Computed values

With HSE06, we obtain for Si on Y's site next to Zr on Y's site in cubic Y2O3 (Ia-3) (charge +1, spin 1/2, on the Y site with 6 O at a mean 2.28 Å and the Y site with 6 O at a mean 2.28 Å, about C1 symmetry, nucleus: Y with 6 O at 2.21 to 2.66 Å, 3.98 Å from the atom with the most spin) (remark: hardly checked against measurements for such a metal; this charge is never the stable one; the isotropic part lacks core polarization) a ⁸⁹Y hyperfine A-tensor eigenvalue of smallest magnitude of -29.8 MHz, a ⁸⁹Y hyperfine A-tensor eigenvalue of second-largest magnitude of -30.6 MHz and a ⁸⁹Y HFC principal value (largest in magnitude) of -39.4 MHz.
Calculations on the band of the O-Si stretch of SiH bonded to Hf and two O (one mode per cell) at the reacting site after the step O-H* + SiH3(NSi2H6) → O-SiH3* + disilazane on hydroxylated monoclinic HfO2(-111) with terminal and bridging OH densities of 2.3 and 2.3 nm⁻² respectively (1.3 nm² surface cell) with r2SCAN+rVV10 (remark: not checked against measurements; the product may have lower forms) yield an IR intensity per cell with the field normal to the surface of 37 km/mol.
Calculations on the (100) surface of ZrSi2 (Cmcm) (C49 structure, axes c < a < b, 16.6 Å slab, relaxed in the 1×1 cell, a cut that shares one atomic plane's atoms between the two sides, with 1 Zr and 1 Si per cell outermost on one side and 1 Zr and 3 Si per cell on the other, on the side cut with 1 Zr and 3 Si per cell outermost, for the Si atom 0.03 Å below the outermost atom) with r²SCAN (remark: r2SCAN probably overstates the clean faces' magnetism) yield a vertical shift from the bulk lattice site (positive towards the vacuum) of 0.25 Å, a displacement parallel to the surface from the ideal bulk site of 0.46 Å, a q_Bader of -0.32 e, a nearest-neighbour Si-Si distance of 2.306 Å and a magnetic moment on the atom of 0.00 μB.
With rev-vdW-DF2, we obtain for RuH2(PF3)4* → RuH(PF3)4* + H* on the Al-terminated RuAl(100) surface with 2.5 CH3/nm² preadsorbed (supercell area of 1.61 nm²) (remark: this method missed its lab check on clean surfaces' barriers; any barrier to entering the layer is left out; only an estimate, as no saddle converged) an energy of the activated complex relative to the reactant in the gas phase of -0.71 eV.
Calculations on Mn on Si's site at the 30° Shockley partial in Si (Fd-3m) (Burgers vector 1/6⟨112⟩, line along ⟨110⟩, glide plane (111), core structure: glide set, with its core atoms paired along the line, one defect per 15.4 Å of line) with r²SCAN (remark: not checked against measurements) yield a (0/-1) transition level above the bulk valence band maximum for the defect at the dislocation core of 0.34 eV, a +1/0 charge-state transition energy in the bulk crystal, away from the dislocation, referenced to the bulk valence band edge of 0.17 eV and a 0/-1 charge-state transition energy in the bulk crystal, away from the dislocation, referenced to the bulk valence band edge of 0.51 eV.
With rev-vdW-DF2, we obtain for Al(CH3)2Cl(ad) → Al(CH3)2(ad) + Cl(ad) on Al/Ir-terminated IrAl(110) precovered with 3.9 × 10¹⁴ Al atoms/cm² (supercell area of 1.02 nm²) a stretched Al-Cl bond length in the TS geometry (bond breaking) of 5.38 Å, a transition-state imaginary-mode wavenumber with immobile slab atoms, sign dropped of 23 cm⁻¹ and a zero-point energy contribution to the forward activation barrier of -0.02 eV.
With detailed balance with unit sticking on rev-vdW-DF2, we obtain for AlH2(acac) on Co(0001) (acac: acetylacetonate) (remark: this method missed its lab check on binding energies; some starts fell apart, so it may be short-lived) a log10(k_des/s⁻¹) at 200 °C of -1.3, a log10(k_des/s⁻¹) at 300 °C of 2.3 and a log10(k_des/s⁻¹) at 400 °C of 4.8.
Calculations on a single interstitial Sn atom in a-W2N (initial guess: largest voids, structure relaxed, mean across sites) with r²SCAN (remark: not checked against measurements; a learned potential made the glass; an estimate, as the glass settled further at some sites; the glass settled further at some sites) yield an insertion energy relative to bulk Sn of 1.17 eV.
Calculations on a Cl atom (in Cl5Si2; bonded to Si; one of 5 alike) of the adsorbed product of the step O-H* + Si2Cl6 → O-Si(SiCl3)Cl2* + HCl (SiCl3 = trichlorosilyl) on hydroxylated wurtzite ZnO(10-10), with 3.0 terminal OH, 3.0 bridging OH and 3.0 H2O per nm² (coverage 0.75 per nm²) with r2SCAN on r2SCAN+rVV10 geometries (remark: the product may have lower forms) yield an atoms-in-molecules (AIM) charge on Cl in the ground state of -0.74 e, a net Bader charge of the core-ionized chlorine atom, core-hole charge included of 0.01 e, a ΔN_Bader of the adsorbate (core-hole state minus ground state, overestimates charge transfer) of 0.08 and a difference between the highest and lowest initial-state Cl 2p3/2 shifts of like atoms of 0.40 eV.
With PBEsol ΔSCF on HSE06 geometries, we obtain for a Si atom (bonded to 3 O at 1.66 to 1.69 Å and 1 Hf at 2.75 Å; 1.5 Å from the defect's centre; 0.9 Å into the amorphous SiO2 from the SiO2/HfO2 interface nearest the channel's upper face) at an O vacancy (charge 0; 0.5 Å into the amorphous SiO2 from the SiO2/HfO2 interface nearest the channel's upper face) in a stack of HfO2/SiO2 gate stack on Si(001) (remark: atoms' shifts narrowly missed their lab check; one small model of the interface; the frozen core made Si's shifts 12% too large in test molecules) a Si 2p CLS vs. the same atom with the defect absent of -1.72 eV, a Si 2p core-level shift in the initial-state approximation, with respect to the same atom in the absence of the defect of -1.20 eV and a final-state component of the Si 2p CLS vs. the same atom in the defect-free cell of -0.52 eV.
With r2SCAN+rVV10, we obtain for an antiparallel bilayer of H-WTe2 in AbA AcA stacking (sites labeled bottom to top, uppercase for anions and lowercase for cations) (remark: not checked against measurements) a total energy relative to the AbA BaB configuration of 92.48 meV per unit cell and a vertical separation between the closest atomic planes of neighboring layers of 4.235 Å.
Calculations on an As dangling bond (backed by one Al, one Ga and one In) near the interface of Al$_2$O$_3$ on As-terminated In$_{0.5}$Ga$_{0.5}$As(001) (1.0 Å into the In0.5Ga0.5As from interface 2, the lower As-terminated (001) face of In0.5Ga0.5As against Al2O3, total charge 0, reaction: As-H + HCl → As-Cl + H2) with HSE06 (remark: one path at one site in one model; an end point may not be fully relaxed; the climb out of an intermediate well exceeds this barrier; more than one step, with one saddle converged; not checked against measurements) yield an activation energy of the forward reaction of 0.14 eV.